Simulation summary

DFT-r2SCAN run on Sc5Ni4Pd (P4/mmm, #123) finished: elastic constant C11 = 180 GPa, elastic constant C12 = 84.0 GPa, elastic constant C13 = 87.9 GPa, elastic constant C33 = 180 GPa, elastic constant C44 = 48.7 GPa, elastic constant C66 = 48.6 GPa
r²SCAN+rVV10 run on CsScCl3 (P63/mmc, #194) finished: CIE 1976 lightness = 32, a* (CIELAB colour) = 18, b* = 4, C*ab = 18
r²SCAN+rVV10 run on C2H3Cl3 (Pnma, #62) finished: K/μ = 1.60, longitudinal sound velocity = 3.01 km s⁻¹, transverse elastic wave velocity vt = 1.76 km s⁻¹, average speed of sound = 1.95 km s⁻¹, θ_Debye = 233 K, minimum phonon thermal conductivity = 0.59 W m-1 K-1
DFT-r2SCAN run on SmCrB4 (Pbam, #55) finished: Fermi-level DOS projected onto Sm 5d orbitals (per eV per Sm atom) = 0.10, Fermi-level DOS projected onto Cr 3d orbitals (per eV per Cr atom) = 0.12, Fermi-level DOS projected onto B 2p orbitals (per eV per B atom) = 0.015
r²SCAN+rVV10 run on Ba2Ca2BiSbO (I4mm, #107) finished: principal component of the electric field gradient at the calcium site = -3.39 ×10²¹ V/m², Ca quadrupolar asymmetry parameter ηQ = 0.01, magnitude of the Ca quadrupole coupling constant = 3.35 MHz, highest nuclear quadrupole resonance frequency of calcium = 0.718 MHz, principal component of the electric field gradient at the bismuth site = 7.34 ×10²¹ V/m², Bi quadrupolar asymmetry parameter ηQ = 0.00
DFT-r2SCAN run on CuZrS3 (P21/m, #11) finished: valence-band hole effective mass at an angle of 12° to c = 0.50 m_0, hole effective mass along the b axis = 0.80 m_0, hole effective mass at 12° from the a* axis = 2.2 m_0
r²SCAN+rVV10 run on CuZnCl3 (C2/m) finished: formation energy = -1.05 eV/atom
DFT-r2SCAN run on ScHfAl6 (P4/mmm, #123) finished: interband contribution to ε2 at 0.5 eV = 53, interband contribution to ε2 at 0.75 eV = 40, interband contribution to ε2 at 1 eV = 22, interband contribution to ε2 at 1.25 eV = 15, interband contribution to ε2 at 1.5 eV = 13, interband contribution to ε2 at 2 eV = 21
DFT-r2SCAN run on Y3PO3 (C2/m, #12) finished: principal component of the electric field gradient at the phosphorus site = 0.95 ×10²¹ V/m², P quadrupolar asymmetry parameter ηQ = 0.40
DFT-r2SCAN run on LiCa2Ge3 (Pnnm) finished: interband contribution to ε2 at 0.5 eV = 5.8, interband contribution to ε2 at 0.75 eV = 3.5, interband contribution to ε2 at 1 eV = 2.8, interband contribution to ε2 at 1.25 eV = 4.8, interband contribution to ε2 at 1.5 eV = 8.8, interband contribution to ε2 at 2 eV = 14
DFT-r2SCAN run on Sr4ZnIr3O12 (P-1, #2) finished: volume magnetization μ0M = 0.24 T, spin polarization at EF = -96 %
DFT-r2SCAN run on Sc2Cu3Si (P63/mmc, #194) finished: elastic constant C11 = 219 GPa, elastic constant C12 = 79.0 GPa, elastic constant C13 = 68.2 GPa, elastic constant C33 = 258 GPa, elastic constant C44 = 74.7 GPa